Computed values

With PBE, we obtain for As3Cd4Rb in R-3m, #166 (+2% (0001) biaxial strain, out-of-plane dimension fixed) (remark: doubtful) a mean density of states in a window of roughly ±0.2 eV centred on E_F of 0.044 states/eV per atom.

Calculations on spinel N4Si3 ((001)-plane biaxial strain: -1.6%) with PBEsol yield an average in-plane stress (σ_xx + σ_yy)/2 (tensile > 0) of -10.17 GPa.

Calculations on ScGaN2 in P3m1 with PBEsol yield a hole effective mass (harmonic mean over directions) of 2.375 m_e.

Calculations on Co3Fe4Ni in Cmmm, #65 with PBE yield a mean density of states in a window of roughly ±0.2 eV centred on E_F of 1.002 states/eV per atom, a spin polarization around the Fermi energy of -71.57 % and a highest spin magnetic moment among all atomic sites of 2.683 μ_B.

With HSE06, we obtain for Ga2InN4Sc in Pm, #6 a calculated energy band gap of 2.56 eV.

With PBEsol, we obtain for Na2MnCoAs2 in P-4m2 (+1.6% biaxial strain in the (110) plane, other dimensions held) (remark: doubtful) an average nearest-neighbor distance of 2.576 Å, a shortest Mn nearest-neighbour distance of 2.382 Å and a d_max from Mn to its first coordination shell of 2.382 Å.

With PBE, we obtain for ordered NiGe0.25Si0.75 in R3, #146 a ΔE_f of -0.33 eV atom⁻¹.

With MACE-MPA-0 (machine-learned potential), we obtain for Ag5InO6P in P312, #149 a cell volume per atom of 13.2 Å3/atom.